Computed values

formula, symmetry, case, functional, remark, result
adsorbate-free Cu(110), -, "reaction SiH2Cl2 → SiH2Cl* + Cl* (dissociative adsorption), 1.08 nm² supercell", r2SCAN+rVV10, other bonds change too, zero-point correction to the reaction energy (from the separated reactants to the product) -0.07 eV
W substituting for Al at the Σ3 (111)[1-10] symmetric tilt grain boundary in CsCl-type NiAl, -, 3.52 solute atoms per nm², LAK + Landauer transport, the same calculation in r2SCAN missed its lab check on pure metals' clean boundaries; may not be converged, specific resistance added to the clean boundary's 0.587 fΩ m²; specific resistance 1.30 fΩ m²; mean electron reflection probability 58.5 %; Landauer conductance per area 0.4480 ×10¹⁵ S/m²
zinc-blende InP, F-43m, "Sr on In's site, charge -1, no free-carrier scattering, 1e20 defects/cm³", r2SCAN + T-matrix and Boltzmann transport, this method missed its lab check on dopants that give free carriers; the defect's scattering is probably a little low, mean phonon-defect scattering rate from the force-constant change alone (0.5 THz) 0.31 ns⁻¹; mean phonon-defect scattering rate from the force-constant change alone (1 THz) 34 ns⁻¹; mean phonon-defect scattering rate from the force-constant change alone (1.5 THz) 71 ns⁻¹; mean phonon-defect scattering rate from the force-constant change alone (2 THz) 63 ns⁻¹; mean phonon-defect scattering rate from the force-constant change alone (3 THz) 37 ns⁻¹
gas-phase ligand exchange Cu(dmap)2 + Al(CH3)2Cl → Cu(dmap)Cl + Al(dmap)(CH3)2, -, dmap: 1-dimethylamino-2-propoxide, transition-state theory with Eckart tunneling on ωB97M-V//ωB97X-D3(BJ), "not checked against measurements; in ωB97M-V at 300 °C it's limited by collisions, so only an upper bound; overstated, as the saddle lies below the reactants; the pair may be trapped as a complex", "log10 of the rate constant in cm³ molecule⁻¹ s⁻¹ (100 °C, high-pressure limit) -9.6; log10 of the rate constant in cm³ molecule⁻¹ s⁻¹ (200 °C, high-pressure limit) -9.5; log10 of the rate constant in cm³ molecule⁻¹ s⁻¹ (300 °C, high-pressure limit) -9.5; log10 of the rate constant in cm³ molecule⁻¹ s⁻¹ (400 °C, high-pressure limit) -9.7"
a-InGaZnO (In:Ga:Zn = 1:1:2), -, "Ga atom (bonded to 4 O; 2.32 Å from the defect) at an O vacancy (charge +2; the missing O was bonded to 1 In, 1 Ga and 1 Zn; nearest metals In at 2.2 Å, Ga at 2.3 Å, Zn at 2.4 Å, Zn at 3.2 Å and Zn at 3.3 Å)", r²SCAN, such values missed their lab check; a learned potential made the glass, quadrupole coupling C_Q of ⁷¹Ga 38.2 MHz; field-gradient asymmetry η 0.31
CH2OH adsorbed on Mo(110) precovered with 2.9 (CH3)3CN per nm², -, 1.75 nm² cell, r2SCAN+rVV10//rev-vdW-DF2, the same calculation in rev-vdW-DF2 missed its lab check on clean surfaces; the clean surface's cell may differ in width, change in adsorption energy from the clean surface (positive if weaker) 0.26 eV
the reaction Co(Me-amd)2* → Co(CH3NC(CH3)NCH2)(Me-amd)* + H* on Co/Si-terminated CoSi(100) precovered with 6.4 Cl per nm², -, "1.56 nm² cell, Me-amd: N,N'-dimethylacetamidinate", harmonic transition-state theory on r2SCAN+rVV10//rev-vdW-DF2, "the same calculation in rev-vdW-DF2 missed its lab check on clean surfaces' barriers; the energy of spin polarization is rev-vdW-DF2's; the barrier may be far too high, as the path may not begin at the reactant's lowest pose; the surface itself rearranges; the layer rearranges into a higher form than its reference, and a lower one may exist; the barrier may be too low, as DFT didn't follow the whole path; the slab's lower magnetic state isn't used; may be too fast, as any rise to the separated fragments isn't counted; may be bound too weakly, as this method favours another spin", log10 of the forward rate constant in s⁻¹ (200 °C) 3.5; log10 of the forward rate constant in s⁻¹ (300 °C) 5.2; log10 of the forward rate constant in s⁻¹ (400 °C) 6.4
reaction IrO(MeCp)* → IrO* + (MeCp)* on Ir(211), -, -, harmonic transition-state theory on RPBE//rev-vdW-DF2, "an adsorbate's ring lies on the surface, and has nearly left its metal", log10 of the forward rate constant in s⁻¹ (200 °C) 8.3; log10 of the forward rate constant in s⁻¹ (300 °C) 9.1; log10 of the forward rate constant in s⁻¹ (400 °C) 9.7